Within r2SCAN meta-GGA, Sc4CTe2Se [P2/m] is found to have a DOS at the Fermi level (SOC included) of 0.39 per eV per atom.

Within r2SCAN meta-GGA, monoclinic Ni3 Rh1 Si4 [Pm] is found to have a dNN(Ni–Si) of 2.27 Å and a dNN(Rh–Si) of 2.33 Å.

Within r2SCAN meta-GGA, RhPdPt [Pmmn] is found to have a color coordinate L* of 91, a CIELAB a* (+ red, − green) of 0.00, a b* of 4 and a colour coordinate C* (CIELAB) of 4.

monoclinic C5H4CuN2O4 [P2_1/c] was studied in r2SCAN+rVV10, where its compression modulus equals 28 GPa.

Within r2SCAN+rVV10, triclinic Cl8 Cu1 Rb1 Sb2 [P-1] is found to have a V/N of 29.2 A^3/atom.

hexagonal O12 Pu3 Tl5 [P-62m] was studied in r2SCAN meta-GGA, where its dNN(Pu–O) equals 1.86 Å and its dNN(Tl–O) equals 2.83 Å.

orthorhombic Ca1 Mg2 Y2 [Cmcm] was studied in r2SCAN meta-GGA, where its dNN(Y–Mg) equals 3.30 Å and its dNN(Ca–Mg) equals 3.38 Å.

Within r2SCAN meta-GGA, tetragonal Ag1 Zn1 Zr4 [P4/mmm] is found to have an unscreened plasma energy of the conduction electrons of 3.31 eV, a smallest principal value of unscreened ħω_p of 2.89 eV, a lowest plasmon excitation energy of 13.66 eV, a plasmonic FOM (−Re ε/Im ε) at 633 nm of 0.05, an opaque-surface solar absorptance α_sol of 41 % and a fraction of daylight transmitted by a 10-nm-thick film of 19 %.